First-principles data

Within HSE06 on r²SCAN+rVV10 geometries, a free-standing (100) film of 6 cation layers cut from cubic (fluorite, Fm-3m) CeO2 (with 3 H2O taken up on each face per 29 Å² cell) (remark: not checked against measurements) is found to have an energy relative to the bulk cubic (fluorite, Fm-3m) phase and free H2O at 0 K of -53.9 meV per cation.